Computed values

| compound | space group | system | method | remark | electron effective mass [m_e] |
|---|---|---|---|---|---|
| HfSiC2 | P3m1 | -1.5% biaxial strain parallel to (11-20), zero out-of-plane strain | PBE+SOC | doubtful | 0.53 |